Task: estimate the PBEsol ΔSCF on r2SCAN+rVV10 geometries result for a surface Co atom (bonded to 9 Co, and to Cl of the adsorbate; 0.1 Å above the adsorbate-free surface's top heavy atom; one of 6 alike) beside intact adsorbed MoCl5 on clean Co(0001) surface (coverage = 1.19/nm2) (remark: its lab check passed, but had no case like this; its calibration, in a metal, may not carry over; at best metastable, as a reacted form is lower; about the mean of a spin-split line).
Answer: Co 2p3/2 BE (vs. E$_{F}$, one-point calibration to experiment) 778.11 eV

Task: estimate the r2SCAN ΔSCF on r2SCAN+rVV10 geometries result for a surface Co atom (bonded to 7 Si, and to Cl of the adsorbate; 0.5 Å below the adsorbate-free surface's top heavy atom) beside reacted ZrCl4 (split into Cl3Zr (on Co and Si) and Cl (on Co and Si)) on CoSi$_{2}$(111) without adsorbates, its outer trilayer consisting of one Co plane between two Si planes (coverage = 0.91/nm2) (remark: its lab check passed, but had no case like this; its calibration, in a metal, may not carry over; other products may be lower).
Answer: Co 2p3/2 BE (vs. E$_{F}$, one-point calibration to experiment) 778.27 eV